[r²SCAN+SOC] purple plague (Al2Au) in Fm-3m, no. 225, (311) slab, 9.1 Å thick: surface energy = 1.69 J/m2
[PET-OMat-S (machine-learned potential)] InPt2Sc3 in P4/mmm, no. 123, (101) slab, 6.3 Å thick: surface energy = 1.29 J/m2
[GGA-PBEsol] TiCaF6 in Fm-3m, no. 225, (110) slab, 11.6 Å thick: surface energy = 0.50 J/m2
[GGA-PBEsol] AgRbO2 in Cmcm, no. 63, (100) slab, 11.6 Å thick: surface energy = 0.20 J/m2